First-principles data

HSE06 gives germanium monoxide (P21/c, no. 14) a calculated lowest direct bandgap of 2.26 eV and a calculated Eg^SOC of 2.26 eV.